| crystal | space group | system | theory | remark | result |
|---|---|---|---|---|---|
| monoclinic HfO2 | P21/c | Sn on Hf's site next to W on Hf's site, charge -2, spin 1, about C1 symmetry, nucleus: Hf with 7 O at 2.04 to 2.24 Å, 3.39 Å from the atom with the most spin | HSE06 | - | net spin on the atom (in its Voronoi cell) 0.006 electrons; net d spin on the atom (in its PAW sphere) 0.005 electrons |
| periclase (MgO) | - | (Ca_Mg–v_Mg) defect complex, at the global minimum of its migration energy profile | PBEsol | not checked against measurements | lowest principal value of the elastic dipole (positive if it expands the crystal) (charge -2, Fermi level at the valence band top) 11.2 eV; middle principal value of the elastic dipole (positive if it expands the crystal) (charge -2, Fermi level at the valence band top) 12.7 eV; highest principal value of the elastic dipole (positive if it expands the crystal) (charge -2, Fermi level at the valence band top) 14.6 eV |
| amorphous In-Ga-Zn oxide (In:Ga:Zn = 1:1:4) | - | O atom (bonded to 2 In and 2 Zn; 2.90 Å from the defect) at an O vacancy holding two H (charge 0; as two H on metals; the missing O was bonded to 2 In and 2 Zn; nearest metals In at 2.0 Å, Zn at 2.1 Å, Zn at 2.2 Å, In at 2.9 Å and Ga at 3.1 Å) | LAK on r2SCAN geometries | such values missed their lab check; a learned potential made the glass | quadrupole coupling C_Q of ¹⁷O -3.52 MHz |
| Cu(CH3C(CH2)CH3) adsorbed on Al/Cu-terminated η2-CuAl(001) (axes b < c < a) | - | - | RPBE//rev-vdW-DF2 | the same calculation in rev-vdW-DF2 missed its lab check | formation energy (against Cu(s), CH4(g) and H2(g)) 3.79 eV |
| InMe3 adsorbed on GaN(0001), with three F for every four top Ga atoms | - | coverage 0.95 per nm², reacted: split into InC2H6 (on F and Ga) and CH3 (on Ga), 1 In-C bond opened | rev-vdW-DF2//r2SCAN+rVV10 | not checked against measurements; the slab has an unscreened polarization field | reactive adsorption energy from the gas (negative if exothermic) -3.28 eV |
| α-cristobalite SiO2(101) with an F coverage of 4.9 nm⁻² | - | ligand transfer F* + SiHCl(CH3)2 → H* + SiFCl(CH3)2, which hands H to a top Si atom (originally bonded to 3 O and 1 F), simulation cell with a 1.63 nm² cross-section parallel to the surface | transition-state theory on HSE06-D3(BJ)//r2SCAN+rVV10 | r2SCAN+rVV10 missed its lab check on barriers | log10 of the rate of crossing the barrier in s⁻¹ (from the gas at 1 Torr, per free site, 150 °C) -16.5; log10 of the rate of crossing the barrier in s⁻¹ (from the gas at 1 Torr, per free site, 250 °C) -13.3; log10 of the rate of crossing the barrier in s⁻¹ (from the gas at 1 Torr, per free site, 350 °C) -11.1; log10 of the rate constant of crossing the barrier in s⁻¹ (from the adsorbed state, 150 °C) -10.0; log10 of the rate constant of crossing the barrier in s⁻¹ (from the adsorbed state, 250 °C) -5.9; log10 of the rate constant of crossing the barrier in s⁻¹ (from the adsorbed state, 350 °C) -3.1 |
| amorphous In-Ga-Zn-O (In:Ga:Zn = 1:4:1) | - | In atom (with a share of the trapped electrons; neighbours O at 2.09, 2.14, 2.31 and 2.47 Å; nearest metal Ga at 2.91 Å; 2.96 Å from the defect) at interstitial H (charge -1; as a hydroxyl; nearest metals Ga at 2.4 Å, In at 2.4 Å, Ga at 2.5 Å, Zn at 2.6 Å and Ga at 2.7 Å) | HSE06 ΔSCF on r2SCAN geometries | not checked against measurements; a learned potential made the glass; metals trap two of the electrons, and in HSE06 such forms are almost never as stable as charge +1; without the cell's charged background, about 0.2 eV higher per unit of positive charge | core-level In 3d binding-energy shift (relative to its element's mean in the defect-free film) -0.36 eV |
| 4H-SiC | P63mc | B on Si's site next to Cl on C's site, 4H polytype, charge 0, on the C site with 4 Si at 1.88 to 1.90 Å and the Si site with 4 C at 1.88 to 1.89 Å, atom: Si with 3 C at 1.85 Å and 3 Si at 2.48 to 2.49 Å, 2.6 Å from the defect | HSE06 ΔSCF on r2SCAN geometries | such values missed their lab check; the frozen core may make Si's shifts 10 to 20% too large | core-level Si 2p binding-energy shift (relative to the same site in the perfect crystal) -1.27 eV; core-level Si 2p binding-energy shift (relative to the mean over Si's sites in the perfect crystal) -1.29 eV |
| amorphous Ga-Zn oxide (Ga:Zn = 1:5) | - | O atom (neighbours Ga at 1.85 Å (which has 4 O), Zn at 1.91 Å (4 O), Zn at 2.04 Å (4 O), Zn at 2.09 Å (4 O)), defect-free, quenched sample 5, 1 eV broadening, energy scale calibrated to ZnO's measured peak | r2SCAN with half a core hole | such values missed their lab check; a learned potential made the glass | onset of the O K-edge absorption (where the cross-section reaches 0.25 Mb) 532.78 eV; centroid of the O K-edge absorption (over 528 to 548 eV) 539.10 eV; peak energy of the O K-edge absorption (1st of 2 peaks) 535.2 eV; peak energy of the O K-edge absorption (2nd of 2 peaks) 538.2 eV |
| Si | #227 | beryllium interstitial at the Lomer edge dislocation, Burgers vector 1/2⟨110⟩, line along ⟨110⟩, glide plane (001), core structure: 5/7 ring, one defect per 15.4 Å of line | dielectric-dependent r2SCAN hybrid on r2SCAN geometries | the same calculation in r2SCAN missed its lab check; may be much too strong, as the cell's other dislocations add to the shear; the clean core has a lower form, which was corrected for; the crystal between the cell's cores is strongly sheared | binding energy to the dislocation (positive if they attract, Fermi level at mid-gap, charge 0 at the core and +1 in the bulk) 0.97 eV |
| Al3Ti(110) surface reaction Al(CH3)2Cl* → Al(CH3)2* + Cl* (Al-terminated slab, 17.1 at./nm² of preadsorbed Al) | - | 1.4 nm² of surface per periodic cell | optB88-vdW//rev-vdW-DF2 | the same calculation in rev-vdW-DF2 missed its lab check on clean surfaces' barriers | activation barrier from the adsorbed reactant 0.42 eV; energy of the transition state relative to the gas-phase reactant -0.61 eV |
| reaction chd* → cyclo[CH2CHCHCHCHCH]* + H* on Ir(111) precovered with 1.9 (Cp) per nm² | - | 1.61 nm² cell, chd: 1,3-cyclohexadiene | optB88-vdW//rev-vdW-DF2 | the same calculation in rev-vdW-DF2 missed its lab check on clean surfaces' barriers; the layer has a lower arrangement that the search missed; the clean surface's cell may differ in width | energy of the transition state less that on the clean surface, both relative to the gas 0.50 eV |
| H-precovered AlN(000-1) | - | neutral In atom on Al's site, three-quarters of the surface atoms H-terminated, A = 1.00 nm² per cell | HSE06-D3(BJ)//r2SCAN+rVV10 | r2SCAN+rVV10 missed its lab check | segregation energy from the sixth atomic layer to the second atomic layer (negative if favourable) -0.21 eV; segregation energy from the sixth atomic layer to the fourth atomic layer (negative if favourable) -0.13 eV |
| Ti | P63/mmc | Os migration by the vacancy mechanism, on Ti's site, paired with a vacancy of Ti | r2SCAN | not checked against measurements | solute-vacancy binding energy (positive if they attract) 0.34 eV |
| gaseous Gd(C13H28N3)3 (C13H28N3 has SMILES CC(C)N=C([N-]C(C)C)N(C(C)C)C(C)C) | - | from the P21/c structure with 4 formula units per primitive unit cell, hypothetical, modelled on the Ce analogue's crystal packing | rev-vdW-DF2 | - | dipole moment 0.51 D; mean Gd-N bond length 2.407 Å |
| Rh | #225 | [1-12] step on the (110) surface, non-reconstructed (5 3 -1) vicinal slab, 1 ML step height, 4.4 Å terrace width | LDA on rescaled PBEsol geometries | rough, as it depends on the slab's thickness; such dipoles came out smaller than the few measured ones | step dipole moment per period (positive if it lowers the work function) -0.019 D |